Al2SeS in P-6m2, #187; PBE+D4; elastic stiffness coefficient c13 11.11 GPa; elastic stiffness coefficient c33 41.60 GPa; elastic stiffness coefficient c44 10.45 GPa